Computed values

Crystal & Symmetry & Functional & Result \\
\hline
CuPdNi2 intermetallic & P2/m & EAM (force field) & highest phonon frequency at q = 0 for the cell used in the calculation 287.4 1/cm; energy relative to the composition-weighted average of PdNi and CuNi in their R-3m forms 4.850 meV per atom \\
In4Ge2TeS & I-4 & HSE & highest phonon frequency at q = 0 for the cell used in the calculation 246.1 1/cm; energy relative to the composition-weighted average of In2GeTe and In2GeS in their I-42d forms 16.96 meV per atom \\
zinc-blende Sn0.5Ge0.5 & - & GFN1-xTB (tight binding) & highest phonon frequency at q = 0 for the cell used in the calculation 229.2 1/cm \\
CaMgInZn3 intermetallic & I4/mmm & PET-OMAD-S (machine-learned potential) & highest phonon frequency at q = 0 for the cell used in the calculation 215.3 1/cm \\